Calculations on the reaction O-[C6H15Si]* + HfCp(NMe2)3 → O-Hf(C5H5)(NMe2)2* + [C6H15Si]NMe2 (HfCp(NMe2)3 = (cyclopentadienyl)tris(dimethylamido)hafnium) at a full inhibitor layer of butyl(dimethylamino)dimethylsilane (bound by SiMe2(nBu)(NMe2) + H* → SiC6H15* + C2H7N; 2.5 per nm²) on OH-terminated amorphous HfO₂ (6.7 OH nm⁻²) (surface cell area 1.19 nm², p = 10 Pa) with transition-state theory on HSE06-D3(BJ)//r2SCAN+rVV10 (remark: not checked against measurements; from a constrained structure, not a true saddle; one patch of a glass that a learned potential made; the final products' energy is unknown; with estimated vibrations) yield a base-10 logarithm of the per-site net rate in s⁻¹ at 150 °C, assuming no competing reactions of -52.0, a base-10 logarithm of the per-site net rate in s⁻¹ at 250 °C, assuming no competing reactions of -43.4 and a base-10 logarithm of the per-site net rate in s⁻¹ at 350 °C, assuming no competing reactions of -37.6.
Calculations on gaseous AlCl(NiPr2) (name: chloro(diisopropylamido)aluminium) with ωB97M-V//ωB97X-D3(BJ) yield a ΔE for cation relaxation from the neutral equilibrium structure of -1.59 eV and an energy change on structural relaxation of the anion after vertical electron attachment of -0.48 eV.
Calculations on CH₃C(O)NCH* → CH₃C(O)N* + CH* on Ni(111) with optB88-vdW//rev-vdW-DF2 (remark: not checked against measurements) yield an energy of reaction with all species adsorbed separately of -0.43 eV.
Calculations on the product complex of the gas-phase reaction Si(CH3)3(NHSi(CH3)3) + Si(OH)2(OSiH3)2 → Si(CH3)3(OSi(OH)(OSiH3)2) + Si(CH3)3(NH2) (singlet; second reactant: a molecular model of a geminal silanol; surface modeled: silica) with r2SCAN-D4//ωB97X-D3(BJ) (remark: not checked against measurements) yield a H(298 K) − ΣH(free reactants, 298 K) of -106.4 kJ/mol.